Simulation summary

[DFT-HSE06] rhombohedral barium titanate, -3.6% uniaxial strain along [1-100]: calculated smallest direct gap = 4.462 eV [experiment: unstrained BaTiO3 (tetragonal, P4mm): smallest direct gap 3.13 eV (single crystal, 298 K, from k^2 extrapolation, optical absorption edge)]